HSE06 predicts that near-interface V_N, SiO2 on the polar faces of Al0.25Ga0.75N (3.9 Å into the Al0.25Ga0.75N from interface 1, the metal face, (0001), of Al0.25Ga0.75N against SiO2, at a site bonded to 2 Al + 2 Ga) (remark: one site in one model; includes a wider rearrangement of the stack; not converged with the cell's size; an unsure charge correction; this method missed its lab check) has an effective correlation energy U (charge +2) of -0.10 eV.
HSE06 gives N on O's site near the interface of amorphous Al2O3 on amorphous InGa3Zn2O8 (6.3 Å into the amorphous InGa3Zn2O8 from interface 1, at a site bonded to 1 Ga + 2 In + 1 Zn) (remark: one site in one model; not converged with the cell's size; this method missed its lab check) an effective correlation energy U (charge 0) of -0.36 eV.
HSE06 predicts that O interstitial defect in the vicinity of the orthorhombic HfO2(100)/a-SiO2 interface (0.5 Å into the amorphous SiO2 layer from interface #1, charge-+1 geometry bonded to 1 Hf + 1 O, charge--2 geometry bonded to 1 Hf + 1 Si) (remark: one site in one model; this method missed its lab check) has an effective correlation energy U (charge 0) of 0.39 eV and an effective correlation energy U (charge -1) of -0.94 eV.
r2SCAN gives interstitial H near the interface of SiO2 on relaxed Si0.25Ge0.75(001) (0.6 Å into the Si0.25Ge0.75 from interface 2, 2 Si neighbours at charge +1, 1 Si at charge -1) (remark: one site in one model; its rebonding leaves an atom further out short of a bond; the same calculation in HSE06 missed its lab check) an effective correlation energy U (charge 0) of -0.56 eV.